Calculated properties

- freestanding (110)-oriented tetragonal ZrO₂ (P42/nmc) thin film with a thickness of 8 cation layers, indexed on a 3.6 × 3.6 × 5.2 Å cell, in-plane lattice relaxed, with areas as cut, bare: r²SCAN+rVV10 (remark: not checked against measurements; the k-mesh can miss a band edge) mean ionization potential (IP) of the top and bottom surfaces 7.62 eV, EA (average of both surfaces) 3.79 eV, calculated E_gap (counting any surface states) 3.84 eV
- a free-standing (001) film of 6 cation layers cut from tetragonal (P42/nmc) HfO2, indexed on a 3.6 × 3.6 × 5.2 Å cell, in-plane lattice relaxed, with areas as cut, bare: one-shot HSE06 on r²SCAN+rVV10 orbitals and geometries (remark: not checked against measurements; the film left that phase as it relaxed, and what it became depends on the search; the k-mesh can miss a band edge) mean ionization potential (IP) of the top and bottom surfaces 9.27 eV, EA (average of both surfaces) 3.29 eV, calculated E_gap (counting any surface states) 5.98 eV
- Pca2_1 Hf₀.₅Zr₀.₅O₂ (010) slab in vacuum (8 cation layers), polar axis c, Hf and Zr in alternate planes, with 2 × (O replaced by 2 F) on each face per 27 Å² cell: r²SCAN+rVV10 (remark: the same calculation in HSE06 missed its lab check; the k-mesh can miss a band edge) IP (bulk VBM, average of both sides) 7.81 eV